DFT results

Formula	Symmetry	Case	Theory	Result
NaHg	Pmma, orthorhombic	4 GPa, relaxed from Cmcm	r2SCAN	density of states within about 0.4 eV of the Fermi level 0.363 states/eV per atom; enthalpy relative to the Pmma structure 0.790 meV/atom
Ta6CoC3S6	C2/m	-	r2SCAN	density of states within about 0.4 eV of the Fermi level 0.281 states/eV per atom; spin polarisation near the Fermi level -6.09 %; largest spin moment on one atom 1.638 μB
Ti3VC2P2	P-3m1, trigonal	[0001] axis strained by +3.6%, remaining dimensions unchanged	HSE06	density of states within about 0.4 eV of the Fermi level 0.353 states/eV per atom; energy relative to the unstrained cell 19.26 meV/atom; uniaxial stress, positive in tension 13.67 GPa
ZrCoSi	Pnma, orthorhombic	biaxial ε∥ = -1.5%, (100) plane	r2SCAN+SOC	density of states within about 0.4 eV of the Fermi level 0.639 states/eV per atom
La4FeCuCo2Ge8	Cm	-4.5% biaxial strain in the (001) plane	LDA	density of states within about 0.4 eV of the Fermi level 0.552 states/eV per atom
AgCuSnTe3	P21/m, monoclinic	-	HLE17	density of states within about 0.4 eV of the Fermi level 0.493 states/eV per atom
Nb3W6Ta2Mo	Immm, orthorhombic	pressure: 1.5 GPa	TASK	density of states within about 0.4 eV of the Fermi level 0.538 states/eV per atom
CrGeAl2	I4/mmm, tetragonal	[100]–[001] shear strain: +1.8%	MS-B86bl	density of states within about 0.4 eV of the Fermi level 0.454 states/eV per atom; largest spin moment on one atom 2.516 μB
CaAs	P-62m, hexagonal	-	LDA	density of states within about 0.4 eV of the Fermi level 0.142 states/eV per atom
Ti4GeN2	Cmcm, orthorhombic	-1.5% [100] uniaxial strain	r2SCAN	density of states within about 0.4 eV of the Fermi level 0.491 states/eV per atom; energy relative to the unstrained cell 2.216 meV/atom; uniaxial stress, positive in tension -3.604 GPa
VMo3S7Se	Cm, monoclinic	-	HSE06+D3(BJ)	density of states within about 0.4 eV of the Fermi level 0.195 states/eV per atom
CaCoIn	Pnma, orthorhombic	pressure: 1.5 GPa	mBEEF	density of states within about 0.4 eV of the Fermi level 0.932 states/eV per atom
Co5CuAl6	Cmmm, orthorhombic	-	BLYP	density of states within about 0.4 eV of the Fermi level 0.527 states/eV per atom; spin polarisation near the Fermi level 8.22 %; largest spin moment on one atom 0.272 μB
Ba3MnBi2O9	P-3m1, trigonal	-	HSE06	density of states within about 0.4 eV of the Fermi level 0.074 states/eV per atom; spin polarisation near the Fermi level 9.65 %; largest spin moment on one atom 3.144 μB
BaAlAsPO8	P3m1, trigonal	-	r2SCAN+D4	density of states within about 0.4 eV of the Fermi level 0.528 states/eV per atom
Mg2Ge3ZnS6	P2/m, monoclinic	pressure: 6 GPa	PBEsol	density of states within about 0.4 eV of the Fermi level 0.065 states/eV per atom